Computed values

Crystal	Symmetry	Functional	Cell volume per atom [Å³ per atom]
V4CrCo3	P4/mmm	SevenNet-l3i5 (machine-learned potential)	12.1